Computed values

According to r2SCAN, Nd2Zr3O9 in P-1 has an electronic permittivity of 4.61, a lowest optical vibration at Γ of 79 cm⁻¹, a highest vibration at Γ, with the longitudinal shift of 752 cm⁻¹ and a mean frequency of the polar vibrations of 194 cm⁻¹.